Formula; Case; Method; Remark; Result
Si dangling bond (backed by two N and one O) with an added OH near the Si2N2O/Si(001) interface; 3.4 Å from interface 2 on the amorphous Si2N2O side; r²SCAN; "one site in one model; the passivant also bonds to other atoms; this method missed its lab check"; "bond length O-H (q = 0) 0.967 Å; harmonic-approximation O-H stretch wavenumber ν̃ at q = 0 3711 cm^-1; anharmonically corrected O-H stretching frequency, q = 0 3522 cm^-1; harmonic ν̃(O–D) for defect charge 0 2701 cm^-1; O-D stretch frequency including anharmonicity, defect charge 0 2601 cm^-1"
O vacancy with 2 H atoms added near the interface between orthorhombic Hf0.5Zr0.5O2(100) and amorphous Al2O3; 0.0 Å from interface 1 on the amorphous Al2O3 side; r²SCAN; "one site in one model; this method missed its lab check"; "bond length O-H (q = +2) 0.991 Å; harmonic-approximation O-H stretch wavenumber ν̃ at q = +2 3208 cm^-1; anharmonically corrected O-H stretching frequency, q = +2 2882 cm^-1; harmonic ν̃(O–D) for defect charge +2 2336 cm^-1; O-D stretch frequency including anharmonicity, defect charge +2 2165 cm^-1"